BaMo2O6 in No. 62
functional: r²SCAN
average volume per atom: 13 A^3/atom

Fe4Rh2O9 in No. 165
functional: r²SCAN
average volume per atom: 10 A^3/atom

BaCoInO4 in P1
functional: r2SCAN+U
average volume per atom: 13 A^3/atom

CaB2TeO6 in Cc
functional: r²SCAN
average volume per atom: 12 A^3/atom

Mo2MnRu3Al2 in Pn-3m
functional: r²SCAN
average volume per atom: 14 A^3/atom

TiTaN2 in No. 166
functional: r²SCAN
average volume per atom: 10 A^3/atom

SbSe2 in No. 12
functional: r2SCAN+rVV10
average volume per atom: 27 A^3/atom

SrMgFe2 in I4/mmm
functional: r²SCAN
average volume per atom: 24 A^3/atom